barium gallium aluminum telluride (BaGaAlTe4) (space group No. 125), (1 0 0)-oriented surface, 8.4 Å film
functional: DFT-HSE06
calculated minimum direct band gap: 2.538 eV

In2Ga4P5As (space group No. 156), Pb substitutional on Ga (site 2 of 4), 6.25% Pb
functional: DFT-HSE06
remark: doubtful: the run may have ended in a false, metastable or unconverged electronic or spin state
calculated maximum gap around the Fermi energy: 0.406 eV
calculated HOMO-LUMO energy gap ΔE_HL: 0.000 eV
net spin magnetic moment per cell: 0.000 μ_B
max. atomic spin moment m_s: 0.000 μ_B

La2Ru2Al intermetallic (space group No. 71)
functional: DFT-PBEsol
minimum optical phonon frequency ω_min at the Γ point (imaginary modes negative): 66.33 cm-1

cesium chromium sulfide (CsCr5S8) (space group No. 12), neutral He interstitial defect, 28-atom cell
functional: r2SCAN+rVV10
remark: not the ground state
calculated maximum gap around the Fermi energy: 0.926 eV
calculated HOMO-LUMO energy gap ΔE_HL: 0.926 eV

francium silver fluoride (Fr2AgF6) (space group No. 225)
functional: r2SCAN+rVV10
remark: doubtful: a missing or small moment may come from starting with too little spin, or none
electronic density of states near the Fermi level (within about 0.4 eV): 0.608 states/eV per atom

Al4N3P (space group No. 36), C substitutional on N (site 1 of 2), 1 in 18
functional: MACE-MPA-0+D3(BJ) (machine-learned potential)
substitutional energy: 2.94 eV

CaCo2Sb2 (space group I4/mmm), (100) surface, 8.5 Å film
functional: MACE-MPA-0 (machine-learned potential)
E_surf: 0.73 J/m2

TaAu4 intermetallic (space group No. 139), (1 1 0)-oriented surface, 4.1 Å film
functional: DFT-r2SCAN
remark: doubtful
electronic density of states near the Fermi level (within about 0.2 eV): 0.693 states/eV per atom